DFT results

crystal	system	theory	remark	initial-state Bader charge of Ni (no core hole) [e]	q$_{Bader}$(Ni) with the core hole (hole charge included) [e]
pristine (010) facet of Pnma NiSi (smallest lattice constant b)	surface Ni atom (bonded to 5 Si, and to C and Ni of the adsorbate; 0.3 Å above the adsorbate-free surface's top heavy atom) beside intact adsorbed Ni(CO)4, coverage 0.89 per nm²	r²SCAN on r²SCAN+rVV10 geometries	the thin slab distorts; the surface is metastable, as it has a lower form; partly dissociated, with a bond stretched by over 18%; at best metastable, as a reacted form is lower	-0.03	0.23